* RbI2Br [Cm]: r²SCAN+rVV10 volume 42.9 Å³/atom
* KF$_{5}$ [I4/mmm], temperature: 300: self-consistent phonons (a learned potential corrected by PBEsol, on DFT's structure as the potential relaxed it when warm) lowest static frequency in the superlattice at 300 K by SCPH in a potential corrected to PBEsol -70 cm⁻¹, static frequency of the softest mode that doubles the cell at 300 K by SCPH in a potential corrected to PBEsol -70 cm⁻¹, static frequency of the lowest optical mode at Γ at 300 K by SCPH in a potential corrected to PBEsol -43 cm⁻¹, static frequency of the lowest optical mode at Γ, if it's polar, at 300 K by SCPH in a potential corrected to PBEsol -43 cm⁻¹, anharmonicity σ at 300 K by SCPH as relaxed by a learned potential corrected to PBEsol 0.50
* Mg$_{4}$ScPS$_{4}$ [Cmmm]: hybrid DFT (HSE06) calculated band gap 0.98 eV
* K$_{4}$NbSe$_{4}$F [P$\bar{4}$3m]: r²SCAN with independent particles and HSE06's gap, at 589 nm birefringence at 589 nm, if that lies below the direct gap 0.000, refractive index at 589 nm, if that lies below the direct gap 2.16
* Rb4BaCaAg2 [P3m1]: r²SCAN+rVV10 formation energy -0.06 eV/atom
* CaRh6BeSi3 [P-6m2]: anisotropic Eliashberg theory in PBEsol superconducting temperature by anisotropic Eliashberg theory 0.0 K
* Ga$_{5}$Sn$_{2}$As$_{7}$I$_{2}$ [Imm2]: r²SCAN+rVV10 magnetic moment 0.00 μB/atom
* AlSbO$_{3}$ [R$\bar{3}$]: r²SCAN+rVV10 formation energy -2.41 eV/atom
* Li$_{2}$WO$_{4}$-IV, temperature: 300: DFT (r2SCAN) lattice thermal conductivity in its best direction at 300 K by the Boltzmann equation in r2SCAN 3.98 W/(m K), mean lattice thermal conductivity with one isotope of each element at 300 K by the Boltzmann equation in r2SCAN 3.20 W/(m K), share of the heat-carrying phonons' scattering that is by four-phonon collisions at 300 K by the Boltzmann equation in r2SCAN 10 %, free path beyond which half of the heat is carried at 300 K by the Boltzmann equation in r2SCAN 17.3 nm, lattice thermal conductivity along a at 300 K by the Boltzmann equation in r2SCAN 3.86 W/(m K), lattice thermal conductivity along b at 300 K by the Boltzmann equation in r2SCAN 2.29 W/(m K)
* RbAgCd$_{4}$As$_{2}$ [R$\bar{3}$m]: phonons alone in PBEsol, at 300 K mean free path of electrons at 300 K 33.4 nm
* InSn [R-3m]: DFT (r2SCAN) magnetic moment 0.00 μB/atom
* CaMn2As2 [P-3m1], double counting: following, kelvin: 600: PBEsol+DMFT at 600 K, paramagnetic paramagnet's gap by DMFT 1.2 eV, paramagnet's largest lasting local moment along one axis by DMFT 4.6 μB, largest instantaneous local moment along one axis by DMFT 4.66 μB